{"compound": "211 MAX phase Ta₂AlC", "system": "Be incorporated on the Al sublattice (Be_Al), 1 out of 8", "method": "DFT-r2SCAN", "DOS within ~0.4 eV of E_F [states/eV per atom]": 0.290}
{"compound": "Y₂Rh₅P₂", "space_group": "P4/mmm", "system": "neutral P vacancy (V_P), supercell of 36 atoms", "method": "DFT-r2SCAN", "DOS within ~0.4 eV of E_F [states/eV per atom]": 0.545}
{"compound": "MoPd₂", "space_group": "I4/mmm", "system": "neutral O interstitial defect (Oᵢ), supercell of 27 atoms", "method": "LDA+U", "DOS within ~0.4 eV of E_F [states/eV per atom]": 0.782}
{"compound": "InAlGa3BP6", "space_group": "Cm", "method": "MACE-MPA-0 (machine-learned potential)", "Voigt–Reuss–Hill shear modulus [GPa]": 39.04, "E_Hill [GPa]": 100.9, "maximum phonon frequency at Γ (simulation cell) [cm^-1]": 486.1, "mixing energy relative to InGa₄BP₆ and InAl₄BP₆ in the Cm structure [meV atom⁻¹]": 0.721, "Poisson's ratio (Voigt–Reuss–Hill average)": 0.292, "empirical-model Hv [GPa]": 5.894}
{"compound": "LiP", "space_group": "P2₁/c", "method": "HSEsol", "calculated E_g^dir [eV]": 1.754}
{"compound": "WCo₈", "space_group": "I4/mmm", "method": "DFT-PBEsol", "net magnetic moment μ [Bohr magnetons per atom]": 0.99}
{"compound": "NaTl₂CrCl₆", "space_group": "P3̄m1", "method": "DFT-HSE06", "calculated VBM–CBM gap [eV]": 3.98}
{"compound": "Fe₃Pt₂Pd", "space_group": "P2/m", "system": "(001) face, 19.6 Å thick", "method": "mTASK", "DOS within ~0.2 eV of E_F [states/eV per atom]": 0.591, "spin polarisation in the vicinity of the Fermi level [%]": -56.61, "maximum spin magnetic moment on a single atom [μ_B]": 3.507}
{"compound": "ScMn₃S₄", "space_group": "Pm3̄m", "method": "DFT-PBEsol", "remark": "not the ground state", "net magnetic moment μ [Bohr magnetons per atom]": 1.60}
{"compound": "Ni3In2Se2", "space_group": "R-3m", "system": "Pt substituting for Ni, 1 in 12", "method": "DFT-HSE06", "DOS within ~0.4 eV of E_F [states/eV per atom]": 0.313}
{"compound": "Sr₂Pd₂Ag", "space_group": "P4/mbm", "method": "r²SCAN+SOC", "remark": "doubtful: it includes the strain energy of another functional's geometry", "E_f [eV per atom]": -0.47}
{"compound": "ordered Cd₀.₈Hg₀.₂Te", "space_group": "Cm", "system": "(010) face, 6.9 Å thick", "method": "DFT-HSE06", "electron affinity (EA) [eV]": 3.61}
{"compound": "MgMoN2", "space_group": "P63/mmc", "system": "La substituting for Mo, 1 in 8", "method": "DD-PBE0", "remark": "doubtful: the moment doesn't fit the electron count, so bands are partly filled on this k-mesh", "net spin magnetic moment per cell [μ_B]": 2.333, "maximum spin magnetic moment on a single atom [μ_B]": 0.470}
{"compound": "CaSnF₆", "space_group": "Fm3̄m", "system": "In incorporated on the Sn sublattice (In_Sn), 1 out of 4", "method": "DFT-r2SCAN", "remark": "doubtful", "energy of substitution [eV]": 4.14}
{"compound": "ordered Hf₀.₂₅Ti₀.₇₅Zn", "space_group": "P4/mmm", "system": "neutral Hf vacancy (V_Hf), supercell of 32 atoms", "method": "PBEsol+SOC", "remark": "doubtful: the moment doesn't fit the electron count, so bands are partly filled on this k-mesh", "net spin magnetic moment per cell [μ_B]": 0.565, "maximum spin magnetic moment on a single atom [μ_B]": 0.058, "largest single-atom μ_orb (magnitude) [μ_B]": 0.002}
{"compound": "Sc₄CN", "space_group": "C2/m", "system": "(010) face, 8.1 Å thick", "method": "MACE-MPA-0 (machine-learned potential)", "E_surf [J/m2]": 1.65}
{"compound": "BaI4", "space_group": "P-1", "system": "(010) surface, 15.7 Å film", "method": "HSE12", "electron affinity (EA) [eV]": 4.09}
{"compound": "ordered GeS₀.₃₇₅Te₀.₆₂₅", "space_group": "Cm", "method": "DFT-PBEsol", "unit-cell edge length a [Å]": 11.52, "lattice parameter b [Å]": 15.90, "lattice constant c [Å]": 4.152}
{"compound": "Ba₂CuO₂F₂", "space_group": "I4/mmm", "system": "neutral O vacancy (V_O), supercell of 35 atoms", "method": "HSE12", "DOS within ~0.4 eV of E_F [states/eV per atom]": 0.064}
{"compound": "TaNi₂Al₃", "space_group": "P4/mmm", "system": "neutral Ni vacancy (V_Ni), supercell of 24 atoms", "method": "BEEF-vdW", "DOS within ~0.4 eV of E_F [states/eV per atom]": 0.364}
{"compound": "HfTaAu", "space_group": "P4/nmm", "system": "(100) face, 10.3 Å thick", "method": "optB88-vdW", "work function φ [eV]": 4.13}
{"compound": "Ba₃RhC₃N₃", "space_group": "P6₃/m", "system": "(0001) face, 11.5 Å thick", "method": "vdW-DF-cx", "electron affinity (EA) [eV]": 1.11}
{"compound": "AgAl3", "space_group": "P4/nmm", "system": "(110) surface, 8.1 Å film", "method": "r²SCAN+SOC", "remark": "doubtful: it includes the strain energy of another functional's geometry", "E_surf [J/m2]": 1.05}
{"compound": "La6NSe3S2", "space_group": "C2/m", "system": "(010) surface, 18.4 Å film", "method": "WC", "calculated VBM–CBM gap [eV]": 0.00}